Calculations on OsO$_{2}$F$_{4}$ in #169 with r²SCAN+rVV10+SOC yield a theoretical electronic band gap of 2.33 eV.
Calculations on Cd$_{2}$Zn$_{2}$HgSTe$_{4}$ in #1 (P1 ordering, 67% unlike pairs) with Stillinger-Weber (force field) yield an energy relative to the ordered C2 structure of -0.004 meV per atom.
Calculations on RbSiO in #139 with r2SCAN yield a mean atomic volume of 26.2 Å^3/atom.
Calculations on H$_{6}$SeSBr$_{2}$ in #160 with LDA yield a hole effective mass (harmonic mean over directions) of 0.788 m_0.
With r2SCAN, we obtain for L12 AgPt$_{3}$ in #221 (uniaxial strain ε = +0.75% along [111]) (remark: doubtful) a density of states N(E) averaged over approximately E$_{F}$ ± 0.2 eV of 0.892 states/eV per atom.
With r2SCAN, we obtain for PtBi$_{2}$CuO$_{6}$ in #146 a theoretical electronic band gap of 0.00 eV.
Calculations on C$_{6}$H$_{12}$N$_{2}$Te$_{4}$Sn in #15 with HSE06 yield an average electron effective mass of 1.64 m_0.
With PBEsol, we obtain for HfMo2C2 in R-3m a formation energy of -0.46 eV/atom.
Calculations on Rb2KCu3Bi2 in R-3m with r²SCAN50 yield a theoretical electronic band gap of 3.60 eV.
With OFR2, we obtain for HgInGa4Se8 in P-42m (-1% biaxial strain in the (001) plane) (remark: doubtful: the average over energy may be far from the value at the Fermi level itself, and can even change the other way) a density of states N(E) averaged over approximately E$_{F}$ ± 0.4 eV of 0.244 states/eV per atom.
Calculations on ZnLiPtPd in #139 with HSE06 yield a B$_{0}$ of 123 GPa.
Calculations on Tl$_{3}$Pu in #221 with LDA (VWN) yield a density of states N(E) averaged over approximately E$_{F}$ ± 0.4 eV of 1.817 states/eV per atom and a maximum local spin moment of 5.238 μ_B.
With SCAN+rVV10, we obtain for In$_{5}$N$_{2}$PAs$_{2}$ in #44 (remark: doubtful: it includes the strain energy of another functional's geometry) a formation energy of -0.10 eV/atom.
With PET-OMat-S (machine-learned potential), we obtain for CoMn in #62 a mean atomic volume of 10.4 Å^3/atom.
Calculations on InZnF$_{6}$ in #148 (uniaxial strain ε = +1.2% along [0001]) with r2SCAN yield a mean atomic volume of 13.1 Å^3/atom.
Calculations on SnK$_{2}$SeTe in #11 (uniaxial strain ε = +2.25% along [010]) with PET-OMAD-S (machine-learned potential) yield a mean atomic volume of 38.8 Å^3/atom.
With r2SCAN, we obtain for Sn$_{6}$AgNi$_{2}$ in #12 (-0.75% equibiaxial strain in (001)) a maximum distance from Ni to its first-shell neighbors of 2.826 Å and a strain along the (001) plane normal of 0.779 %.
With vdW-DF3-opt2, we obtain for PbZr$_{2}$P in #194 (-1% equibiaxial strain in (10-10)) (remark: doubtful: the average over energy may be far from the value at the Fermi level itself, and can even change the other way) a density of states N(E) averaged over approximately E$_{F}$ ± 0.2 eV of 0.744 states/eV per atom.
Calculations on Zn$_{5}$ZrSc$_{4}$ in #123 with r2SCAN yield a B$_{0}$ of 88 GPa.
With SevenNet-l3i5 (machine-learned potential), we obtain for CaPb$_{4}$Te$_{5}$ in #166 a C$_{44}$ of 30.46 GPa, a ν (Hill average) of 0.265, a longitudinal sound speed in the polycrystalline material of 2.971 km s⁻¹, a polycrystalline shear wave velocity of 1.680 km s⁻¹ and a Θ$_{D}$ (elastic) of 169.8 K.
Calculations on L12 Ni3Ge in Pm-3m with MS-B86bl yield a formation energy of -0.33 eV/atom. As measured, it has a formation enthalpy of -117 kJ/mol.
With HSE06, we obtain for Mg$_{2}$Sr$_{3}$P$_{4}$ in #12 (-1% equibiaxial strain in (100)) a theoretical minimum direct band gap of 0.523 eV.
With r²SCAN+rVV10, we obtain for AlV$_{3}$N$_{2}$ in #194 a formation energy of -1.01 eV/atom.
With LDA, we obtain for 2H-niobium disulfide (remark: doubtful: it includes the strain energy of another functional's geometry) a ΔE relative to R3m of 1.95 meV per atom.